Compound & Symmetry & Theory & Result \\
\hline
NaInTe2 & R-3m & r²SCAN+rVV10 & density 5.49 g cm⁻³; energy above the convex hull of competing phases 32 meV atom⁻¹; crystal binding energy relative to isolated atoms 2.88 eV per atom \\
Zr6ZnN & P-1 & r2SCAN & density 6.59 g cm⁻³; energy above the convex hull of competing phases 113 meV atom⁻¹; crystal binding energy relative to isolated atoms 5.57 eV per atom; N(E$_{F}$) 0.78 per eV per atom \\
Tl2ThTe3 & C2/m & r2SCAN & density 7.45 g cm⁻³; energy above the convex hull of competing phases -38 meV atom⁻¹; crystal binding energy relative to isolated atoms 3.79 eV per atom \\
tetragonal Pt$_{5}$Y$_{3}$Se & P4/nmm & r2SCAN & density 12.32 g cm⁻³; energy above the convex hull of competing phases 48 meV atom⁻¹; crystal binding energy relative to isolated atoms 6.14 eV per atom; N(E$_{F}$) 0.39 per eV per atom \\
tetragonal UBaSiO$_{6}$ & P4$_{2}$/m & r2SCAN & density 5.56 g cm⁻³; energy above the convex hull of competing phases 41 meV atom⁻¹; crystal binding energy relative to isolated atoms 6.51 eV per atom \\
tetragonal Au$_{2}$Ti & I4/mmm & r2SCAN & density 14.48 g cm⁻³; energy above the convex hull of competing phases -61 meV atom⁻¹; crystal binding energy relative to isolated atoms 4.30 eV per atom; N(E$_{F}$) 0.41 per eV per atom \\
cubic RuTeS & P2$_{1}$3 & r²SCAN+rVV10 & density 7.88 g cm⁻³; energy above the convex hull of competing phases 64 meV atom⁻¹; crystal binding energy relative to isolated atoms 4.60 eV per atom \\
HfZr2As3 & I4/mmm & r2SCAN & density 8.05 g cm⁻³; energy above the convex hull of competing phases 70 meV atom⁻¹; crystal binding energy relative to isolated atoms 5.60 eV per atom; N(E$_{F}$) 0.41 per eV per atom \\
Chevrel-phase Mo$_{6}$ThS$_{8}$ & - & r²SCAN+rVV10 & density 6.50 g cm⁻³; energy above the convex hull of competing phases -33 meV atom⁻¹; crystal binding energy relative to isolated atoms 5.58 eV per atom \\
monoclinic Au$_{3}$Ge$_{2}$P$_{4}$ & C2/c & r2SCAN & density 8.08 g cm⁻³; crystal binding energy relative to isolated atoms 3.64 eV per atom; N(E$_{F}$) 0.178 per eV per atom \\
orthorhombic MoTeSe & Pnnm & r²SCAN+rVV10 & density 7.21 g cm⁻³; energy above the convex hull of competing phases 10 meV atom⁻¹; crystal binding energy relative to isolated atoms 4.26 eV per atom \\
cubic MoSnO$_{4}$ & P2$_{1}$3 & r2SCAN & density 4.71 g cm⁻³; energy above the convex hull of competing phases 98 meV atom⁻¹; crystal binding energy relative to isolated atoms 5.27 eV per atom \\
orthorhombic Pd$_{8}$La$_{2}$Si$_{3}$As$_{2}$ & Cmce & r2SCAN & density 8.33 g cm⁻³; energy above the convex hull of competing phases 119 meV atom⁻¹; crystal binding energy relative to isolated atoms 4.88 eV per atom; N(E$_{F}$) 0.27 per eV per atom \\
HgZn2Be2S5 & P21 & r²SCAN+rVV10 & density 4.67 g cm⁻³; energy above the convex hull of competing phases 28 meV atom⁻¹; crystal binding energy relative to isolated atoms 3.62 eV per atom \\
orthorhombic AuIrTa & Pnma & r2SCAN & density 19.51 g cm⁻³; energy above the convex hull of competing phases 57 meV atom⁻¹; crystal binding energy relative to isolated atoms 6.55 eV per atom; N(E$_{F}$) 0.26 per eV per atom \\
Sr2MgWO6 & I4/m & r2SCAN & density 6.45 g cm⁻³; energy above the convex hull of competing phases -56 meV atom⁻¹; crystal binding energy relative to isolated atoms 6.04 eV per atom \\
orthorhombic V$_{5}$S$_{9}$ & Pnma & r2SCAN & density 3.48 g cm⁻³; energy above the convex hull of competing phases 36 meV atom⁻¹; crystal binding energy relative to isolated atoms 4.65 eV per atom; N(E$_{F}$) 0.28 per eV per atom \\
orthorhombic Sn$_{2}$Cu$_{2}$Ir$_{3}$Hf$_{3}$Sc$_{2}$Sb$_{3}$ & Imm2 & r2SCAN & density 10.44 g cm⁻³; energy above the convex hull of competing phases 19 meV atom⁻¹; crystal binding energy relative to isolated atoms 5.55 eV per atom \\
TlRh3O6 & Cmmm & r2SCAN & density 8.74 g cm⁻³; energy above the convex hull of competing phases 15 meV atom⁻¹; crystal binding energy relative to isolated atoms 4.46 eV per atom; N(E$_{F}$) 0.34 per eV per atom \\
rhombohedral Al$_{3}$NiFe$_{3}$Mn & R$\bar{3}$m & r2SCAN & density 6.18 g cm⁻³; energy above the convex hull of competing phases 109 meV atom⁻¹; crystal binding energy relative to isolated atoms 4.32 eV per atom; N(E$_{F}$) 0.55 per eV per atom \\
tetragonal GaBe$_{2}$PN$_{4}$ & I$\bar{4}$2m & r2SCAN & density 4.24 g cm⁻³; energy above the convex hull of competing phases -6 meV atom⁻¹; crystal binding energy relative to isolated atoms 5.17 eV per atom \\
ZnB12C2 & Imma, #74 & r2SCAN & density 3.36 g cm⁻³; energy above the convex hull of competing phases 71 meV atom⁻¹; crystal binding energy relative to isolated atoms 6.09 eV per atom \\
tetragonal Ga$_{2}$RhNiLa & P4/nmm & r2SCAN & density 8.14 g cm⁻³; energy above the convex hull of competing phases -8 meV atom⁻¹; crystal binding energy relative to isolated atoms 4.69 eV per atom; N(E$_{F}$) 0.47 per eV per atom \\
rhombohedral InBe$_{31}$BiTe$_{31}$ & R3m & r2SCAN & density 5.11 g cm⁻³; energy above the convex hull of competing phases 21 meV atom⁻¹; crystal binding energy relative to isolated atoms 3.44 eV per atom \\